Simulation summary

With HSE06 hybrid DFT, we obtain for a Ta interstitial (Ta(i)) in m-HfO2 (net spin 1 μB at charge 0 and 0 μB at charge -1) (remark: the host also self-traps holes; such energies were too low in their lab check) a vertical emission energy if radiative (hole capture at charge -1) of 4.39 eV and a vertical photoionization energy (hole release from charge 0) of 5.64 eV.